r2SCAN-L predicts that TaTiN (P31m) has a N(E) within ~0.2 eV of E_F of 0.392 states/eV per atom.
PBEsol predicts that LaSc2N (R-3m) (on the lattice of YSc2N) has a N(E) within ~0.2 eV of E_F of 1.130 states/eV per atom, an average electron speed at the Fermi level of 2.664 10⁵ m/s, a Drude ħω_p (rms average over x, y and z) of 4.318 eV, an unscreened plasma energy in the basal plane of 4.867 eV, an intraband plasma frequency ω_p (E ∥ c) of 2.928 eV and an orientation-averaged ρλ product of 10.00 10⁻¹⁶ Ω m².
PBEsol gives Heusler InLaAg2 a N(E) within ~0.2 eV of E_F of 0.401 states/eV per atom and an average electron speed at the Fermi level of 6.168 10⁵ m/s.
BLYP gives orthorhombic La2PtAgZn4 (Amm2, No. 38) a N(E) within ~0.2 eV of E_F of 0.688 states/eV per atom.
HSE12s predicts that NbInSn (Cmcm) (on the lattice of ZrInSn) has a N(E) within ~0.2 eV of E_F of 0.282 states/eV per atom.
HSE06 predicts that tetragonal Nb5Fe (P4/mmm, No. 123) ((001) biaxial strain, ε_∥ = +1.6%, ε_⊥ = 0) has a N(E) within ~0.2 eV of E_F of 0.865 states/eV per atom, a spin polarisation near the Fermi level of 2.75 %, a largest local spin magnetic moment μ_spin of 2.951 μ_B, a strain energy of 9.459 meV atom⁻¹ and a mean biaxial stress (tension positive) of 5.309 GPa.
WC gives hexagonal HfZrB4 (P6/mmm, No. 191) a N(E) within ~0.2 eV of E_F of 0.109 states/eV per atom.
MS2 predicts that cubic Mo2WAl (Fm-3m, No. 225) has a N(E) within ~0.2 eV of E_F of 0.857 states/eV per atom and an average electron speed at the Fermi level of 4.314 10⁵ m/s.